substitutional N at the O site in amorphous InGaZnO4, O site with initial bond lengths O–Ga = 1.88 and 1.96 Å, O–Zn = 2.08 Å, O–In = 2.28 Å by hybrid DFT (HSE06) (remark: a learned potential made the glass; not checked against measurements, and a related check on crystals missed; a single hole may be bound too weakly; one site in one model) -> correlation energy U -0.77 eV